Simulation summary

Compound; Symmetry; Case; observed; Theory; Result
ordered AgAlSe1.5Te0.5; C2; -; -; r²SCAN; "length of lattice vector a 12.64 angstrom; length of lattice vector b 6.042 angstrom; cell length c 6.164 angstrom; calculated density 5.050 g/cm³; average nearest-neighbor distance ⟨dNN⟩ 2.494 angstrom; β angle of the conventional unit cell 117.7 degrees"
ordered In0.25Ga0.25Al0.5N; I-42m; biaxially strained by +2.4% in the (001) plane; -; r²SCAN; "length of lattice vector a 4.675 angstrom; cell length c 8.798 angstrom; calculated density 5.088 g/cm³; average nearest-neighbor distance ⟨dNN⟩ 1.957 angstrom; min. Al–1NN distance 1.924 angstrom; maximum first-shell Al–neighbour separation r_max 1.924 angstrom"
α-SnO; P4/nmm; -3% uniaxial strain along [110]; unstrained SnO (tetragonal, P4/nmm): a = 3.802, c = 4.836 Å, density 6.446 g/cm³; r2SCAN+D3(BJ); "length of lattice vector a 3.740 angstrom; cell length c 4.833 angstrom; calculated density 6.622 g/cm³; average nearest-neighbor distance ⟨dNN⟩ 2.203 angstrom; min. O–1NN distance 2.203 angstrom; maximum first-shell O–neighbour separation r_max 2.203 angstrom"
LaOsSi3; I4mm; -; -; r²SCAN; "length of lattice vector a 4.283 angstrom; cell length c 10.01 angstrom; calculated density 7.479 g/cm³; average nearest-neighbor distance ⟨dNN⟩ 2.522 angstrom; min. Os–1NN distance 2.357 angstrom; maximum first-shell Os–neighbour separation r_max 2.385 angstrom"
Ba5In; P4/mmm; -; -; r²SCAN; "length of lattice vector a 4.355 angstrom; cell length c 18.13 angstrom; calculated density 3.871 g/cm³; average nearest-neighbor distance ⟨dNN⟩ 4.000 angstrom; avg. distance from In to its 8 NNs 3.644 angstrom"
Ta5Pd2; I4/mmm; -; -; r²SCAN; "length of lattice vector a 3.285 angstrom; cell length c 22.15 angstrom; calculated density 15.53 g/cm³; average nearest-neighbor distance ⟨dNN⟩ 2.769 angstrom"
Ba6Sr2MgCa3; Imm2; +1.5% uniaxial strain along [100]; -; r²SCAN; "length of lattice vector a 6.739 angstrom; length of lattice vector b 20.17 angstrom; cell length c 9.361 angstrom; calculated density 2.985 g/cm³; average nearest-neighbor distance ⟨dNN⟩ 3.962 angstrom; min. Mg–1NN distance 3.804 angstrom"
Nb4Co4Ga2BiSb; I-4; -; -; HSE06; "length of lattice vector a 5.817 angstrom; cell length c 11.60 angstrom; calculated density 9.117 g/cm³; average nearest-neighbor distance ⟨dNN⟩ 2.457 angstrom"
Zr3GeO8; I-42m; -; a = 5.005, c = 10.55 Å (neutron diffraction); r²SCAN; "length of lattice vector a 5.015 angstrom; cell length c 10.49 angstrom; calculated density 5.968 g/cm³; average nearest-neighbor distance ⟨dNN⟩ 1.944 angstrom; avg. distance from Zr to its 4 NNs 2.090 angstrom"
Sc2In2S; R-3m; -1% uniaxial strain along [11-20]; -; r²SCAN; "length of lattice vector a 3.528 angstrom; cell length c 31.49 angstrom; calculated density 5.193 g/cm³; average nearest-neighbor distance ⟨dNN⟩ 2.643 angstrom; min. Sc–1NN distance 2.525 angstrom; maximum first-shell Sc–neighbour separation r_max 2.531 angstrom"
skippenite (Bi2Se2Te); -; -; a = 4.218, c = 29.24 Å (tetradymite type), density 7.94 g/cm³ (skippenite, calculated from X-ray cell); r2SCAN+D3(BJ); "length of lattice vector a 4.233 angstrom; cell length c 29.81 angstrom; calculated density 7.577 g/cm³; average nearest-neighbor distance ⟨dNN⟩ 2.941 angstrom; min. Bi–1NN distance 2.868 angstrom; maximum first-shell Bi–neighbour separation r_max 3.233 angstrom"
ScTiAl6; P-6m2; -; -; r²SCAN; "length of lattice vector a 5.666 angstrom; cell length c 4.698 angstrom; calculated density 3.238 g/cm³; average nearest-neighbor distance ⟨dNN⟩ 2.787 angstrom"
MgYIr2Ga2; P-3m1; biaxially strained by -1% in the (0001) plane; -; r²SCAN; "length of lattice vector a 4.273 angstrom; cell length c 6.601 angstrom; calculated density 10.13 g/cm³; average nearest-neighbor distance ⟨dNN⟩ 2.624 angstrom; min. Ir–1NN distance 2.483 angstrom; maximum first-shell Ir–neighbour separation r_max 2.729 angstrom"
ordered In0.8Al0.2N; R3m; -; -; r²SCAN; "length of lattice vector a 3.442 angstrom; cell length c 42.52 angstrom; calculated density 6.352 g/cm³; average nearest-neighbor distance ⟨dNN⟩ 2.074 angstrom"
Nb2WMo; P4/mmm; -; -; r²SCAN; "length of lattice vector a 3.222 angstrom; cell length c 6.449 angstrom; calculated density 11.55 g/cm³; average nearest-neighbor distance ⟨dNN⟩ 2.789 angstrom; avg. distance from Nb to its 8 NNs 2.791 angstrom"
NiO2; P6_3mc; biaxially strained by -0.75% in the (0001) plane; -; HSE06+D3; "length of lattice vector a 2.740 angstrom; calculated density 5.042 g/cm³; average nearest-neighbor distance ⟨dNN⟩ 1.840 angstrom; min. Ni–1NN distance 1.840 angstrom; maximum first-shell Ni–neighbour separation r_max 1.840 angstrom; out-of-plane strain normal to (0001) 0.596 %"